Simulation summary

Within RPBE ΔSCF on r2SCAN+rVV10 geometries, a Cl atom (bonded to Mo, and to Ta of the surface; Cl-Mo 2.44 Å, Cl-surface Ta 2.41 Å; one of 2 alike) of intact adsorbed MoCl5 on clean c-TaN(100) with a distorted structure (surface coverage 0.65 nm⁻²) (remark: not checked against measurements; the thin slab distorts; the surface is metastable, as it has a lower form; may be in another magnetic state; the slab is probably too thin, so it may be 0.4 eV off) is found to have a ΔBE(Cl 2p3/2) vs. Cl bonded to H in HCl(g) (adsorbate-free surface work function Φ added) of -4.94 eV.
A Cl atom (bonded to In of the surface; accepting an H bond from O) of reacted HCl (split into Cl (on In) and H (on O)) on hydroxylated bixbyite In2O3(111), with 3.4 bridging OH per nm² (coverage 0.56 per nm²) was studied in HSE06 ΔSCF on r2SCAN+rVV10 geometries (remark: not checked against measurements; other products may be lower), where its Cl 2p3/2 BE shift (reference: Cl attached to H in HCl vapor) equals -4.56 eV.
Within PBEsol ΔSCF on r2SCAN+rVV10 geometries, a Cl atom (bonded to W, and to Cu of the surface; one of 2 alike) of intact adsorbed WCl5 on adsorbate-free Cu(111) (surface coverage 1.14 nm⁻²) (remark: not checked against measurements; may be in another magnetic state) is found to have a ΔBE(Cl 2p3/2) vs. Cl bonded to H in HCl(g) (adsorbate-free surface work function Φ added) of -4.11 eV.
Within r2SCAN ΔSCF on r2SCAN+rVV10 geometries, a Cl atom (bonded to Ta, and to 2 Co of the surface; one of 2 alike) of intact adsorbed TaCl5 on adsorbate-free Co(0001) (surface coverage 1.19 nm⁻²) (remark: not checked against measurements) is found to have a ΔEB(Cl 2p3/2) + Φ(adsorbate-free surface), relative to the average over 5 Cl bonded to Ta in gaseous TaCl5 of -2.06 eV, an initial-state part of the Cl 2p3/2 shift (relative to Cl bonded to Ta in gaseous TaCl5, a mean over 5 such atoms, after adding the adsorbate-free surface's work function) of 0.52 eV and a final-state (screening) part of the Cl 2p3/2 shift (relative to Cl bonded to Ta in gaseous TaCl5, a mean over 5 such atoms, after adding the adsorbate-free surface's work function) of -2.58 eV.
A Cl atom (bonded to 3 Ta of the surface) of the adsorbed product of the step TaCl5 → TaCl4* + Cl* on adsorbate-free Ta(110) (surface coverage 0.81 nm⁻²) was studied in r2SCAN ΔSCF on r2SCAN+rVV10 geometries (remark: not checked against measurements; the product may have lower forms), where its ΔEB(Cl 2p3/2) + Φ(adsorbate-free surface), relative to the average over 5 Cl bonded to Ta in gaseous TaCl5 equals -1.24 eV, its initial-state part of the Cl 2p3/2 shift (relative to Cl bonded to Ta in gaseous TaCl5, a mean over 5 such atoms, after adding the adsorbate-free surface's work function) equals 1.27 eV and its final-state (screening) part of the Cl 2p3/2 shift (relative to Cl bonded to Ta in gaseous TaCl5, a mean over 5 such atoms, after adding the adsorbate-free surface's work function) equals -2.51 eV.
A Cl atom (bonded to Si) of intact adsorbed SiCl4 on monoclinic ZrO2(-111) hydroxylated to 4.5 bridged OH groups/nm² (surface coverage 0.75 nm⁻²) was studied in PBEsol ΔSCF on r2SCAN+rVV10 geometries (remark: not checked against measurements; partly dissociated, with a bond stretched by over 18%; a bond of the surface opens), where its Cl 2p3/2 BE shift (reference: Cl attached to Si in SiCl4 vapor) equals -3.39 eV.
Within r2SCAN ΔSCF on r2SCAN+rVV10 geometries, a Cl atom (bonded to Si, and to Hf of the surface; Cl-Si 2.15 Å, Cl-surface Hf 2.83 Å) of intact adsorbed Si2Cl6 on clean monoclinic HfO2(-111) surface (surface coverage 0.76 nm⁻²) (remark: not checked against measurements; at best metastable, as a reacted form is lower) is found to have a Cl 2p3/2 BE shift (reference: Cl attached to Si in Si2Cl6 vapor) of -1.35 eV, an initial-state component of the Cl 2p3/2 binding energy shift with respect to Cl bound to Si in gaseous Si2Cl6 of 0.05 eV and a final-state contribution to the Cl 2p3/2 core-level shift relative to Cl bonded to Si in gas-phase Si2Cl6 of -1.40 eV.
A Cl atom (bonded to Mo) of intact adsorbed MoCl5 on adsorbate-free Rh(111) (surface coverage 1.01 nm⁻²) was studied in RPBE ΔSCF on r2SCAN+rVV10 geometries (remark: not checked against measurements; includes a rearrangement of the slab; a charge-transfer final state, so the main line may lie higher), where its ΔBE(Cl 2p3/2) vs. Cl bonded to H in HCl(g) (adsorbate-free surface work function Φ added) equals -5.01 eV.